{"formula": "surface reaction COH_ads → CO_ads + H_ads on single-crystal Ru(0001)", "xc": "rev-vdW-DF2", "remark": "this method missed its lab check", "energy barrier for the surface reaction from the adsorbed initial state [eV]": 1.00}
{"formula": "C2* → 2 C* on the Si-terminated NiSi2(111) surface", "xc": "r2SCAN+rVV10//rev-vdW-DF2", "remark": "the same calculation in rev-vdW-DF2 missed its lab check; the surface itself rearranges; a much lower path may exist", "energy barrier for the surface reaction from the adsorbed initial state [eV]": 3.36}
{"formula": "CHCHCH(a) → C2H2(a) + CH(a), IrAl(110), Al/Ir termination", "xc": "optB88-vdW//rev-vdW-DF2", "remark": "the same calculation in rev-vdW-DF2 missed its lab check; a much lower path may exist", "energy barrier for the surface reaction from the adsorbed initial state [eV]": 1.47}
{"formula": "SiH2N(C(CH3)(NCH3))(CH3)* → Me-amd* + SiH2* on Si-terminated RhSi(011) (MnP-type, b < a < c)", "case": "Me-amd: N,N'-dimethylacetamidinate", "xc": "RPBE//rev-vdW-DF2", "energy barrier for the surface reaction from the adsorbed initial state [eV]": 0.68}
{"formula": "the reaction MoOBr* → MoBr* + O* on Si-terminated Mo3Si(110)", "xc": "r2SCAN+rVV10//rev-vdW-DF2", "remark": "the same calculation in rev-vdW-DF2 missed its lab check", "energy barrier for the surface reaction from the adsorbed initial state [eV]": 0.99}
{"formula": "reaction Mo(C6H6)2* → Mo(cyclo[CCHCHCHCHCH])(C6H6)* + H* on Mo(110) precovered with 1.1 C6H6 per nm²", "case": "periodic surface cell of 1.75 square nanometres", "xc": "r2SCAN+rVV10//rev-vdW-DF2", "remark": "the same calculation in rev-vdW-DF2 missed its lab check on clean surfaces' barriers", "energy barrier for the surface reaction from the adsorbed initial state [eV]": 0.76, "transition-state energy relative to that on the clean surface, both referenced to the gas phase [eV]": 0.35}
{"formula": "transfer of one chlorine atom from Al(CH3)2Cl* to the surface, leaving Al(CH3)2*, on Al/Ni-terminated NiAl(110) at an initial coverage of 12.8 Al* per nm²", "case": "periodic surface cell of 0.94 square nanometres", "xc": "RPBE//rev-vdW-DF2", "remark": "further bonds break past the saddle", "energy barrier for the surface reaction from the adsorbed initial state [eV]": 0.30, "transition-state energy relative to the gas-phase reactant [eV]": -0.19, "transition-state energy relative to that on the clean surface, both referenced to the gas phase [eV]": -0.24}
{"formula": "the reaction HI* → H* + I* on Si-terminated tetragonal WSi2(112)", "xc": "optB88-vdW//rev-vdW-DF2", "remark": "the same calculation in rev-vdW-DF2 missed its lab check", "energy barrier for the surface reaction from the adsorbed initial state [eV]": 0.04, "transition-state energy relative to the gas-phase reactant [eV]": -0.33}